{"formula": "silicon vacancy close to the Si(001)/HfO2 interface", "case": "8.5 Å inside the Si from Si/HfO2 interface 1 (top (001) face of Si), site with 4 bonds to Si", "xc": "HSE06 hybrid DFT", "remark": "one site in one model; this method missed its lab check", "+1/0 trap level above the silicon valence band edge [eV]": 0.26, "(+1/0) charge transition level below the CBM of Si [eV]": 0.86, "(+1/0) charge transition level above the VBM of amorphous HfO2 [eV]": 2.53, "thermodynamic transition level (+1/0), energy below the conduction band minimum of amorphous HfO2 [eV]": 3.02}
{"formula": "Si(001)/Si4O5N2 interface", "case": "Si dangling bond (backed by three Si, a centre of the Pb family) with added S near the interface, in the silicon, 0.9 Å away from interface 1", "xc": "HISS", "remark": "one site in one model; one charge is only metastable; a lower structure may be missing; the passivant also bonds to other atoms; a nearby site is lower; a lower state of another sort isn't counted; includes a wider rearrangement of the stack; the same calculation in HSE06 missed its lab check", "+1/0 trap level above the silicon valence band edge [eV]": 2.00}
{"formula": "Si dangling bond (backed by three Si) near the interface of SiO2 on Si(001) under 1.5% biaxial compression", "case": "in the silicon, 0.9 Å away from interface 2", "xc": "HISS", "remark": "one site in one model; one charge is only metastable; the same calculation in HSE06 failed its lab check", "+1/0 trap level above the silicon valence band edge [eV]": -0.13}
{"formula": "a Si dangling bond (backed by two Si and one O) near the interface of HfSiO4 on Si(001)", "case": "0.7 Å into the Si from interface 1, the upper (001) face of Si against HfSiO4", "xc": "r2SCAN meta-GGA", "remark": "one site in one model; one charge is only metastable; the same calculation in HSE06 failed its lab check", "0/-1 trap level above the silicon valence band edge [eV]": 0.80}
{"formula": "interstitial hydrogen near the Si3N4/Si(001) heterointerface", "case": "on the a-Si3N4 side, 1.5 Å from interface 1, bonds: 1 N at charge +1, 1 Si at charge -1", "xc": "HISS", "remark": "one site in one model; the same calculation in HSE06 missed its lab check", "+1/-1 trap level above the silicon valence band edge [eV]": 1.27}
{"formula": "interstitial H near the interfaces of Hf0.5Zr0.5O2 over SiO2 on Si(001)", "case": "4.8 Å into the amorphous Hf0.5Zr0.5O2 from interface 2, the first interface of SiO2 with Hf0.5Zr0.5O2, bonded to 1 O at charge +1, bonded to 1 Hf + 2 Zr at charge -1", "xc": "HISS", "remark": "one site in one model; one charge is only metastable; the H stays a proton, with its electrons on the stack's own atoms; the same calculation in HSE06 missed its lab check", "0/-1 trap level above the silicon valence band edge [eV]": -0.61}